{"formula": "LuO7ScTi2", "sg": "No. 5", "xc": "DFT-PBE", "remark": "doubtful: it includes the strain energy of another functional's geometry", "formation energy [eV per atom]": -3.30}
{"formula": "InN2Sc", "sg": "No. 10", "xc": "DFT-PBEsol", "formation energy [eV per atom]": -0.95}
{"formula": "Na4Li2CdBr8", "sg": "I4/mmm", "xc": "SevenNet-l3i5+D3(BJ) (machine-learned potential)", "formation energy [eV per atom]": -1.62}
{"formula": "Al2As2InSb", "sg": "No. 44", "xc": "PET-OMAD-S (machine-learned potential)", "formation energy [eV per atom]": -0.25}